{"compound": "ZrTiCu", "space_group": "P4/nmm", "method": "GGA-PBEsol", "remark": "without LO-TO splitting", "top zone-centre optical mode [cm^-1]": 294}
{"compound": "FeIr2", "space_group": "C2/m", "method": "GGA-PBEsol", "remark": "not the ground state; without LO-TO splitting", "top zone-centre optical mode [cm^-1]": 264}
{"compound": "Ru2PtNiAl4", "space_group": "P4/mmm", "method": "PET-OMat-S (machine-learned potential)", "remark": "without LO-TO splitting", "top zone-centre optical mode [cm^-1]": 395}
{"compound": "InGaSSe", "space_group": "P2/m", "method": "r²SCAN", "remark": "doubtful: it relaxed to a cell whose proportions differ from the given one's by over 8%; without LO-TO splitting", "top zone-centre optical mode [cm^-1]": 344}
{"compound": "Mg2RuSn", "space_group": "P6_3/mmc", "method": "MACE-MPA-0 (machine-learned potential)", "remark": "without LO-TO splitting", "top zone-centre optical mode [cm^-1]": 255}
{"compound": "Sr2PdIn2Sn4", "space_group": "I4/mmm", "method": "GGA-PBEsol", "remark": "without LO-TO splitting", "top zone-centre optical mode [cm^-1]": 162}
{"compound": "Li2AcBS4", "space_group": "I-42m", "method": "GGA-PBEsol", "remark": "without LO-TO splitting", "top zone-centre optical mode [cm^-1]": 622}
{"compound": "CoTi2Si2", "space_group": "P4/mbm", "method": "PET-OMat-S (machine-learned potential)", "remark": "without LO-TO splitting", "top zone-centre optical mode [cm^-1]": 465}
{"compound": "MgZrCo", "space_group": "Cmcm", "method": "EAM (force field)", "remark": "doubtful: it relaxed to a cell whose proportions differ from the given one's by over 8%; without LO-TO splitting", "top zone-centre optical mode [cm^-1]": 334}
{"compound": "TiMn2Sb", "space_group": "Fm-3m", "method": "r²SCAN", "remark": "doubtful; without LO-TO splitting", "top zone-centre optical mode [cm^-1]": 221}
{"compound": "TiMnSb", "space_group": "Pnma", "method": "GGA-PBEsol", "remark": "without LO-TO splitting", "top zone-centre optical mode [cm^-1]": 284}
{"compound": "Pd2P", "space_group": "Fm-3m", "method": "GGA-PBEsol", "remark": "without LO-TO splitting", "top zone-centre optical mode [cm^-1]": 276}
{"compound": "CaSc4Ni5", "space_group": "P4/mmm", "method": "MACE-MPA-0 (machine-learned potential)", "remark": "without LO-TO splitting", "top zone-centre optical mode [cm^-1]": 230}
{"compound": "Ga3TeSeS", "space_group": "Cm", "method": "PET-OMAD-S+D3(BJ) (machine-learned potential)", "remark": "without LO-TO splitting", "top zone-centre optical mode [cm^-1]": 339}
{"compound": "IrCo2Ag", "space_group": "R-3m", "method": "PET-OMat-S (machine-learned potential)", "remark": "without LO-TO splitting", "top zone-centre optical mode [cm^-1]": 266}
{"compound": "Ru2CoAg", "space_group": "P3m1", "method": "r²SCAN", "remark": "without LO-TO splitting", "top zone-centre optical mode [cm^-1]": 282}
{"compound": "BaCoTe2O8", "space_group": "C2/m", "method": "PET-OMat-S (machine-learned potential)", "remark": "without LO-TO splitting", "top zone-centre optical mode [cm^-1]": 785}
{"compound": "Au3In2Bi", "space_group": "Cmcm", "method": "SevenNet-l3i5 (machine-learned potential)", "remark": "without LO-TO splitting", "top zone-centre optical mode [cm^-1]": 133}
{"compound": "MnPt7Ge2", "space_group": "I4/mmm", "method": "GGA-PBEsol", "remark": "without LO-TO splitting", "top zone-centre optical mode [cm^-1]": 259}
{"compound": "CaPtCuGa2", "space_group": "P4/nmm", "method": "GGA-PBEsol", "remark": "without LO-TO splitting", "top zone-centre optical mode [cm^-1]": 226}
{"compound": "Ti4VGa3", "space_group": "I4/mcm", "method": "PET-OMat-S (machine-learned potential)", "remark": "without LO-TO splitting", "top zone-centre optical mode [cm^-1]": 312}
{"compound": "YCu4Zn2", "space_group": "I4/mmm", "method": "GGA-PBEsol", "remark": "without LO-TO splitting", "top zone-centre optical mode [cm^-1]": 278}
{"compound": "Mn2CoNi", "space_group": "I-4m2", "method": "MEAM (force field)", "remark": "without LO-TO splitting", "top zone-centre optical mode [cm^-1]": 257}
{"compound": "Hf2AlN", "space_group": "R-3m", "method": "GGA-PBEsol", "remark": "without LO-TO splitting", "top zone-centre optical mode [cm^-1]": 549}